Simulation summary

DFT (PBEsol) run on InGa₄AlAs₆ in Pmm2 finished: average electron effective mass = 0.03 m_e
DFT (LDA) run on Ge₂SeTe, sheet, uniaxial strain εxx = -1.5%, x ∥ shortest lattice vector finished: average electron effective mass = 0.11 m_e
DFT (PBEsol) run on YCoZn₄ in F-43m, at 10 GPa finished: average electron effective mass = 0.80 m_e
DFT (PBEsol) run on SnGeO₄ in I4₁/amd finished: average electron effective mass = 0.17 m_e
DFT (LDA) run on CdGe₂Br₆ in C2/m, keeping the PbGe₂Br₆ lattice finished: average electron effective mass = 0.47 m_e
SCAN run on Ba₂ZrPbO₆ in P4/mmm finished: average electron effective mass = 0.22 m_e
r²SCAN+D3(BJ) run on C₆H₁₁NSe₅ in P1 (remark: doubtful) finished: average electron effective mass = 2.40 m_e
DFT (LDA) run on PbHfS₃ in R3c, biaxially strained by -2.4% in the (0001) plane finished: average electron effective mass = 0.36 m_e
DFT (r2SCAN) run on K₈NaLi₃Sb₄ in Imm2 finished: average electron effective mass = 0.19 m_e
DFT (PBEsol) run on RhC₆N₆H₃ in P-31m, biaxially strained by +2.4% in the (0001) plane finished: average electron effective mass = 2.14 m_e
DFT (PBEsol) run on rocksaline MgWN₂ (remark: doubtful: two programs disagree under PBEsol) finished: average electron effective mass = 0.64 m_e
DFT (r2SCAN) run on Sr₂GaSe₄ in P2₁/c finished: average electron effective mass = 0.55 m_e